Q: What does PBE give for Ag2 O2 Zn1 [P2_1/c] (constrained to the Na2ZnO2 lattice)?
A: The average distance from each atom to its closest neighbor is 2.079 Å and the mean radius of the first coordination shell around the silver site is 2.468 Å.

Task: estimate the revTPSS result for ordered BeTe0.75Se0.25 [P-43m].
Answer: ΔEf -0.45 eV atom⁻¹

Task: estimate the PBEsol result for Ni3 Ru3 Ti1 W1 [Pmm2] (+1.5% equibiaxial strain in (100)).
Answer: atomic volume 12.9 A^3/atom

Q: What does PET-OMAD-S (machine-learned potential) give for Mo1 S9 W2 [Cmmm]?
A: The bulk modulus B is 74 GPa.